Calculated properties

* Bi2BrClS2 (Pmm2, #25): HSE06+D3 calculated band gap 2.28 eV